[DFT-LDA] MgSrC4 [Cmmm, No. 65]: direction-averaged optical dielectric constant = 3.677, polarization-averaged long-wavelength refractive index = 1.917
[r²SCAN+D3(BJ)] MgAgKSeS [P-1, No. 2]: direction-averaged optical dielectric constant = 4.164, polarization-averaged long-wavelength refractive index = 2.041
[r2SCAN meta-GGA] TaIn2KSe4 [I-42m, No. 121]: direction-averaged optical dielectric constant = 6.804, polarization-averaged long-wavelength refractive index = 2.608
[r2SCAN meta-GGA] In3ZnAsSe4 [P1, No. 1] (remark: doubtful): direction-averaged optical dielectric constant = 7.472, polarization-averaged long-wavelength refractive index = 2.733
[r²SCAN+D3(BJ)-ATM] La2Na2Se3S [Cm, No. 8]: direction-averaged optical dielectric constant = 5.172, polarization-averaged long-wavelength refractive index = 2.274
[r2SCAN meta-GGA] BeZnSi2Sb4 [I-4] (remark: doubtful): direction-averaged optical dielectric constant = 13.20, polarization-averaged long-wavelength refractive index = 3.633
[PBEsol+D3(BJ)-ATM] Ta2O5 [Cmmm], +1.5% shear strain between [001] and [100]: direction-averaged optical dielectric constant = 5.400, polarization-averaged long-wavelength refractive index = 2.324; vs experimental value: unstrained Ta2O5 (phase not stated): electronic permittivity = 4.84 (from refractive index squared), refractive index = 2.27 (at 488 nm)
[r2SCAN meta-GGA] Zn2Sb2O7 [C2/m, No. 12]: direction-averaged optical dielectric constant = 3.594, polarization-averaged long-wavelength refractive index = 1.896
[r2SCAN meta-GGA] CaSr3N2F2 [R-3m, No. 166]: direction-averaged optical dielectric constant = 4.207, polarization-averaged long-wavelength refractive index = 2.051
[r2SCAN meta-GGA] BiCaBO4 [C2/m, No. 12]: direction-averaged optical dielectric constant = 3.857, polarization-averaged long-wavelength refractive index = 1.964
[r2SCAN meta-GGA] Hg3K3Rb3Te2Se [Imm2, No. 44]: direction-averaged optical dielectric constant = 5.666, polarization-averaged long-wavelength refractive index = 2.380
[PBEsol+U] Zn2SrO3 [Immm, No. 71]: direction-averaged optical dielectric constant = 4.400, polarization-averaged long-wavelength refractive index = 2.098
[r²SCAN+D4] KCs3I4 [Cmmm, No. 65]: direction-averaged optical dielectric constant = 2.679, polarization-averaged long-wavelength refractive index = 1.637
[DFT-LDA] SnIn2CdO6 [R3, No. 146] (remark: doubtful): direction-averaged optical dielectric constant = 5.032, polarization-averaged long-wavelength refractive index = 2.243
[DFT-LDA] vacancy-ordered double perovskite TiRb2Cl6: direction-averaged optical dielectric constant = 3.428, polarization-averaged long-wavelength refractive index = 1.852, birefringence Δn (ne − no) = 0.000
[r2SCAN meta-GGA] CaSr2Ba2O5 [Cm, No. 8]: direction-averaged optical dielectric constant = 3.715, polarization-averaged long-wavelength refractive index = 1.927
[DFT (PBEsol)] CsICl2 [P63/mmc, No. 194]: direction-averaged optical dielectric constant = 2.487, polarization-averaged long-wavelength refractive index = 1.577, birefringence Δn (ne − no) = 0.383; vs experimental value: CsICl2 (R-3m): refractive index = 1.637 (at 589 nm, in the basal plane)
[EV93] Al2MgSe4 [I-42m, No. 121]: direction-averaged optical dielectric constant = 4.997, polarization-averaged long-wavelength refractive index = 2.236, birefringence Δn (ne − no) = -0.091
[DFT (PBEsol)] Ga2ZnSeS3 [Cm, No. 8]: direction-averaged optical dielectric constant = 6.757, polarization-averaged long-wavelength refractive index = 2.599
[DFT (PBEsol)] Ga4Se2Te3S [P1, No. 1] (remark: doubtful): direction-averaged optical dielectric constant = 9.648, polarization-averaged long-wavelength refractive index = 3.106
[DFT (PBEsol)] V3TaZn6O16 [Cm, No. 8]: direction-averaged optical dielectric constant = 4.820, polarization-averaged long-wavelength refractive index = 2.196
[r2SCAN meta-GGA] SnPb2SrTe4 [P4/mmm, No. 123] (remark: doubtful): direction-averaged optical dielectric constant = 18.96, polarization-averaged long-wavelength refractive index = 4.355
[r²SCAN+D3(BJ)] scheelite VLuO4: direction-averaged optical dielectric constant = 4.843, polarization-averaged long-wavelength refractive index = 2.201, birefringence Δn (ne − no) = -0.115
[DFT-LDA] NbKO3 [Amm2, No. 38]: direction-averaged optical dielectric constant = 5.385, polarization-averaged long-wavelength refractive index = 2.321; vs experimental value: electronic permittivity = 4.69, refractive index = 2.3
[DFT (PBEsol)] ZnMgCl2 [C2/m, No. 12] (remark: doubtful: it relaxed to a cell whose proportions differ from the given one's by over 8%): direction-averaged optical dielectric constant = 5.587, polarization-averaged long-wavelength refractive index = 2.364
[r2SCAN meta-GGA] Ag2Na2Br3I [C2, No. 5]: direction-averaged optical dielectric constant = 3.068, polarization-averaged long-wavelength refractive index = 1.752
[SOGGA] ZnSe (remark: doubtful): direction-averaged optical dielectric constant = 7.424, polarization-averaged long-wavelength refractive index = 2.725; vs experimental value: electronic permittivity = 5.9 (cubic), refractive index = 2.44 (at 2300 nm)
[r²SCAN+D3(BJ)-ATM] SnSr2O4 [Pbam, No. 55]: direction-averaged optical dielectric constant = 3.683, polarization-averaged long-wavelength refractive index = 1.919
[DFT (PBEsol)] CaHN [I4mm, No. 107]: direction-averaged optical dielectric constant = 4.677, polarization-averaged long-wavelength refractive index = 2.163, birefringence Δn (ne − no) = -0.044
[r2SCAN meta-GGA] Ag3ScAs2O8 [C2/m, No. 12]: direction-averaged optical dielectric constant = 4.080, polarization-averaged long-wavelength refractive index = 2.020
[r2SCAN meta-GGA] TaCu3Se2STe [Cm, No. 8]: direction-averaged optical dielectric constant = 6.883, polarization-averaged long-wavelength refractive index = 2.623
[DFT (PBEsol)] KY2F7 [Cmmm]: direction-averaged optical dielectric constant = 2.172, polarization-averaged long-wavelength refractive index = 1.474